At the PET-MAD-S 1.6 (machine-learned potential) level, PdGeS [Pca21] shows a wavenumber of the lowest-lying optical phonon at the Brillouin zone centre (negative if imaginary) of 105.5 cm-1. According to SevenNet-l3i5 (machine-learned potential), IrInF6 [R-3m] has a wavenumber of the lowest-lying optical phonon at the Brillouin zone centre (negative if imaginary) of -41.61 cm-1. According to PET-OMAD-S+D3(BJ) (machine-learned potential), Au2HgGeTe2S2 [C2] has a wavenumber of the lowest-lying optical phonon at the Brillouin zone centre (negative if imaginary) of -41.35 cm-1. At the SG4 level, trigonal Hg3Cd3Se5Te [#156] shows a wavenumber of the lowest-lying optical phonon at the Brillouin zone centre (negative if imaginary) of 15.80 cm-1. At the HSEsol level, tetragonal Sn2Al4FeSc2 [#139] shows a wavenumber of the lowest-lying optical phonon at the Brillouin zone centre (negative if imaginary) of 67.86 cm-1. According to SevenNet-l3i5 (machine-learned potential), monoclinic AuAsSe4 [#15] (remark: doubtful: it relaxed to a cell whose proportions differ from the given one's by over 8%) has a wavenumber of the lowest-lying optical phonon at the Brillouin zone centre (negative if imaginary) of 24.19 cm-1. According to PET-OMat-S (machine-learned potential), orthorhombic GaMg5Mn2 [#55] has a wavenumber of the lowest-lying optical phonon at the Brillouin zone centre (negative if imaginary) of 46.10 cm-1. According to r2SCAN+D3(BJ), rhombohedral C4Cl3CoO4Ge [#146] (P = 1.5 GPa) has a wavenumber of the lowest-lying optical phonon at the Brillouin zone centre (negative if imaginary) of 71.20 cm-1.